Computed values

When Nb₆MnMg in No. 200 (under uniaxial strain of -0.8% in the [111] direction) is calculated with MACE-MPA-0 (machine-learned potential), the volume is 18 Å³ per atom.